{"formula": "Sr₂Au₅Al₅", "sg": "Pmmm, #47", "case": "Pd substituting for Au (next to 6 Al), 1 out of 10", "xc": "v2-sregTM", "mean density of states in a window of roughly ±0.4 eV centred on EF [states/eV per atom]": 0.398}